Computed values

With PET-MAD-S 1.6 (machine-learned potential), we obtain for rhombohedral Sc2YAl2N5 (R-3m, No. 166) an arithmetic mean of the Voigt and Reuss shear moduli of 139.9 GPa, an E_Hill of 341.3 GPa, a second-order elastic constant C11 of 404.2 GPa, a second-order elastic constant C12 of 123.6 GPa, a second-order elastic constant C13 of 77.73 GPa and a second-order elastic constant C33 of 459.8 GPa.
Calculations on rhombohedral Pb3SnS4 (R-3m, No. 166) (+2.4% (0001) biaxial strain) with SevenNet-0 (machine-learned potential) yield a volume of 27.0 Å^3/atom.
With r²SCAN, we obtain for hexagonal Mo4AlSnC2 (P-6m2, No. 187) (using the Nb4AlSnC2 cell parameters) a mean density of states in a window of roughly ±0.2 eV centred on EF of 0.718 states/eV per atom.
With GGA-PBEsol, we obtain for CoAlSi (P21/m) (at 6 GPa) a volume of 12.9 Å^3/atom.